{"formula": "O vacancy with 2 La in place of Hf and Zr beside it near the interface of orthorhombic Hf0.5Zr0.5O2(100) on amorphous Al2O3", "case": "z = 0.0 Å into amorphous Al2O3, with z = 0 at interface 1", "xc": "HISS", "remark": "one site in one model; shallow levels aren't counted", "stable charge with the Fermi level at the VBM of orthorhombic Hf0.5Zr0.5O2 [e]": 0.00, "stable charge with the Fermi level at the CBM of orthorhombic Hf0.5Zr0.5O2 [e]": -2}